Sc3VRu4 (P4/mmm), (110) surface, 10.9 Å film by GAM => work function 3.9 eV